We ran B2GP-PLYP-D3(BJ)//ωB97X-D3(BJ) on the gas-phase dissociative ionization e⁻ + Sn(dmae)2 → Sn(dmae)⁺ + dmae + 2 e⁻ (dmae: 2-dimethylaminoethoxo) (remark: not checked against measurements) and found that its thermodynamic threshold (T = 0 K) is 9.52 eV. When the gas-phase dissociative ionization e⁻ + Mo(CO)5(py) → Mo(CO)4(py) + CO⁺ + 2 e⁻ (py: pyridine) is calculated with ωB97M-V//ωB97X-D3(BJ) (remark: not checked against measurements), the thermodynamic threshold (T = 0 K) is 15.68 eV. We ran B2GP-PLYP-D3(BJ)//ωB97X-D3(BJ) on the gas-phase ion-pair formation e⁻ + VH(OEt)3 → V(OEt)3⁺ + H⁻ + e⁻ (remark: not checked against measurements) and found that its thermodynamic threshold (T = 0 K) is 7.80 eV. When the gas-phase dissociative electron attachment e⁻ + La(OH)(OiPr)2 → La(OH)(OiPr) + OiPr⁻ is calculated with ωB97M-V//ωB97X-D3(BJ) (remark: not checked against measurements), the thermodynamic threshold (T = 0 K) is 3.05 eV. We ran PBE0-D3(BJ)//ωB97X-D3(BJ) on the gas-phase dissociative electron attachment e⁻ + Zr(OMe)4(NCMe) → Zr(OMe)4⁻ + MeCN (NCMe: acetonitrile) (remark: not checked against measurements) and found that its thermodynamic threshold (T = 0 K) is 0.76 eV. When the gas-phase dipolar dissociation e⁻ + Mo(CO)5(thf) → Mo(CO)5⁻ + THF⁺ + e⁻ (thf: tetrahydrofuran) is calculated with PBE0-D3(BJ)//ωB97X-D3(BJ) (remark: not checked against measurements), the thermodynamic threshold (T = 0 K) is 8.13 eV. When the gas-phase dissociative ionization e⁻ + Si(OMe)3(dmae) → Si(OMe)2(dmae) + OCH3⁺ (rearranged) + 2 e⁻ (dmae: 2-dimethylaminoethoxo) is calculated with r2SCAN-D4//ωB97X-D3(BJ) (remark: not checked against measurements), the thermodynamic threshold (T = 0 K) is 12.19 eV. When the gas-phase ion-pair formation e⁻ + Sc(NMe2)2(OH) → Sc(NMe2)2⁺ + OH⁻ + e⁻ is calculated with B2GP-PLYP-D3(BJ)//ωB97X-D3(BJ) (remark: not checked against measurements), the thermodynamic threshold (T = 0 K) is 9.15 eV. We ran B2GP-PLYP-D3(BJ)//ωB97X-D3(BJ) on the gas-phase dissociative ionization e⁻ + SeMe(OtBu) → Se(OtBu)⁺ + CH3 + 2 e⁻ (remark: not checked against measurements) and found that its thermodynamic threshold (T = 0 K) is 10.53 eV. When the gas-phase dissociative electron attachment e⁻ + Sn(OH)(iPr-amd) → Sn(iPr-amd)⁻ + OH (iPr-amd: N,N'-diisopropylacetamidinato) is calculated with r2SCAN-D4//ωB97X-D3(BJ) (remark: not checked against measurements), the thermodynamic threshold (T = 0 K) is 3.66 eV. We ran ωB97M-V//ωB97X-D3(BJ) on the gas-phase dissociative electron attachment e⁻ + Pd(OH)(dmap) → Pd(OH) + dmap⁻ (dmap: 1-dimethylamino-2-propoxo) (remark: not checked against measurements) and found that its thermodynamic threshold (T = 0 K) is 1.17 eV. We ran CCSD(T)//ωB97X-D3(BJ) on the gas-phase dissociative ionization e⁻ + HNsBu2 → CH3CH2CH(CH3)NH⁺ (rearranged) + CH3CHCH2CH3 + 2 e⁻ (parent molecule: di-sec-butylamine) and found that its thermodynamic threshold (T = 0 K) is 8.27 eV. When the gas-phase ion-pair formation e⁻ + Mg(EtCp)(NH2) → Mg(NH2)⁺ + EtCp⁻ + e⁻ is calculated with r2SCAN-D4//ωB97X-D3(BJ) (remark: not checked against measurements), the thermodynamic threshold (T = 0 K) is 8.91 eV. We ran r2SCAN-D4//ωB97X-D3(BJ) on dissociative electron capture by gaseous La(OAc)3 to form the La(OAc)2⁻ anion and neutral OAc (remark: not checked against measurements) and found that its thermodynamic threshold (T = 0 K) is 5.21 eV. When the gas-phase dissociative ionization e⁻ + NbPhF4 → NbPhF3⁺ + F + 2 e⁻ is calculated with PBE0-D3(BJ)//ωB97X-D3(BJ) (remark: not checked against measurements), the thermodynamic threshold (T = 0 K) is 12.26 eV. When the gas-phase dissociative ionization e⁻ + GeH3(OSiMe3) → GeH2(OSiMe3)⁺ + H + 2 e⁻ is calculated with CCSD(T)//ωB97X-D3(BJ) (remark: not checked against measurements), the thermodynamic threshold (T = 0 K) is 10.58 eV.